PBE0-D3(BJ)//ωB97X-D3(BJ) gives gaseous TeOCl (name: chlorooxotellurium) (remark: not checked against measurements; a ground state's spin is unsure) a vertical electron detachment energy of the anion of 2.22 eV.
rev-vdW-DF2 predicts that the reaction RuH2(PF3)4(g) + 1/8 chd(g) → Ru(s) + 4 PF3(g) + 3/4 CH4(g) (chd: 1,3-cyclohexadiene) (remark: this method missed its lab check, putting depositions too far uphill) has an electronic reaction energy ΔE_r of 1.31 eV, a Δ_rG at 200 °C, p_i = 1 bar for every gas of -1.54 eV, a Δ_rG at 300 °C, p_i = 1 bar for every gas of -2.10 eV and a Δ_rG at 400 °C, p_i = 1 bar for every gas of -2.64 eV.
a collision-limit estimate on ωB97M-V//PBE0-D3(BJ) predicts that the gas-phase reaction SnH2(NMe3) → SnH2 + NMe3 (remark: not checked against measurements) has an upper bound on log10(k∞/s⁻¹) at 200 °C of 6.2, an upper bound on log10(k∞/s⁻¹) at 300 °C of 8.1 and an upper bound on log10(k∞/s⁻¹) at 400 °C of 9.4.
HSE06 gives a vacancy of Zr in ZrSiO4 (I41/amd) (charge -3, spin 1/2, about Cs symmetry, nucleus: Zr with 8 O at 1.97 to 2.38 Å, 2.37 Å from the atom with the most spin) (remark: this charge is never the stable one; the state is in doubt; the isotropic part is numerically unsure by about 3 MHz; the isotropic part lacks core polarization) a ⁹¹Zr Fermi contact term A_iso of 7.97 MHz.
ωB97X-D3(BJ) predicts that gaseous Fe(CO)3(SMe2) (name: tricarbonyl(dimethyl sulfide)iron) (remark: a ground state's spin is unsure) has an energy of zero-point vibrations of 2.774 eV.
r2SCAN+rVV10 gives 4H-SiC(0001), with one H on each top Si atom, after adsorbing 6.1 H per nm² (lateral cell area of 0.98 nm²) (remark: a rebuilt layer, which a real surface needn't reach; on the hexagonally stacked one of this polytype's two terraces; this method missed its lab check on level shifts) a vacuum potential energy step change from the unmodified surface, relative to the deep-slab potential of -0.25 eV.
RPBE//rev-vdW-DF2 predicts that the elementary step Al(CH3)BrCl* + * → AlBrCl* + CH3* on Al-terminated Al3Ta(110) (remark: the saddle has no imaginary mode on a rigid slab) has an activation barrier relative to the adsorbed reactant of 0.81 eV and a saddle-point energy with respect to the gaseous reactant of -0.36 eV.
vdW-DF2 predicts that AlH3(NMe3) adsorbed on bare NiAl(110) (non-dissociative adsorption, θ = 1.08 nm⁻²) (remark: the same calculation in r2SCAN+rVV10 missed its lab check) has a ΔE_ads (negative means binding) of -0.84 eV.